Simulation summary

We ran r2SCAN+rVV10 on orthorhombic silicon monoselenide [Pnma, #62] and found that its exfoliation energy without the dispersion term is 14.2 meV/Å².